DFT results

[PBEsol] kesterite Cu2ZnGeSe4 (remark: without LO-TO splitting): highest zone-center phonon = 252 cm⁻¹
[HSE12] tetragonal VNb3 (P4/mmm) (remark: without LO-TO splitting): highest zone-center phonon = 226 cm⁻¹